Calculated properties

Y2FeRu3 in R-3m by r²SCAN + spin-orbit coupling => Y orbital moment for magnetization along the c axis -0.007 μ_B, m_orb(Ru) for M ∥ a -0.001 μ_B
BaWTeO₅F₂ in P2₁/c, S dopant on a F site, 4e (0.0, 0.67, 0.97), under optimal growth conditions for forming this defect by r²SCAN with HSE06 band edges (remark: further charges may be stable) => charge-state +2 formation energy (EF at the VB maximum) 0.33 eV
R-3c LaAlO3(01-12) on Fm-3m PbTe(100) by r²SCAN+rVV10 with HSE06 band edges => valence-band offset (film minus the substrate) -1.59 eV, conduction-band offset (film minus the substrate) 3.50 eV
57R-silicon carbide, conduction electrons by HSE06 + spin-orbit coupling => S (300 K, doping 1e+18 cm⁻³) -448 μV/K, S (300 K, doping 1e+19 cm⁻³) -250 μV/K, S (300 K, doping 1e+20 cm⁻³) -75 μV/K, S (300 K, doping 1e+21 cm⁻³) -40 μV/K
CuAlSnSe₄ in I4̄ by GW (G₀W₀@r²SCAN) => calculated band gap Eg 1.71 eV [experiment: CuAlSnSe4 (tetragonal): band gap 1.9 eV]
monolayer MoTe2 on Bi(01-12) by r²SCAN+rVV10 => vertical distance between the monolayer and the surface 3.542 Å
LiVP₂O₇ (lithium vanadium pyrophosphate) in P2₁ by r²SCAN+U => one-dimensional r.m.s. amplitude of vibration of lithium atoms at 0 K 0.087 Å, one-dimensional r.m.s. amplitude of vibration of vanadium atoms at 0 K 0.038 Å, one-dimensional r.m.s. amplitude of vibration of phosphorus atoms at 0 K 0.040 Å, one-dimensional r.m.s. amplitude of vibration of oxygen atoms at 0 K 0.057 Å
MgCuP in Pnma by GW (G₀W₀@HSE06) => calculated smallest direct gap 1.53 eV, calculated band gap with SOC 0.73 eV, calculated minimum direct band gap with spin-orbit coupling 1.53 eV
Mn₂WGe in I4/mmm by DFT (r2SCAN) => antiferromagnetic-to-paramagnetic transition temperature 675 K, mean-field transition temperature TMF 869 K, paramagnetic Curie–Weiss temperature 440 K, spin wave (SW) bandwidth WSW 215 meV, spin-wave velocity vsw (maximum) 29 km/s
Li₃PbMnO₆ in P1 by DFT (r2SCAN) => net magnetic moment μ 0.00 μB/atom
Cu₂FeInTe₄ in I4̄ by r²SCAN + spin-orbit coupling => m_orb(Fe) for M ∥ [−0.40 1 0.35] 0.137 μ_B, m_orb(Te) for M ∥ [−0.40 1 0.35] 0.004 μ_B, m_orb(Fe) for M ∥ [1 0.10 0.21] 0.134 μ_B, m_orb(Te) for M ∥ [1 0.10 0.21] 0.005 μ_B
Tl₂CrCl₃F in Cmmm by r²SCAN+U+rVV10 => zz component of the F electric-field-gradient tensor in its principal axis system 11.1 ×10²¹ V/m², (Vxx − Vyy)/Vzz at the F site 0.11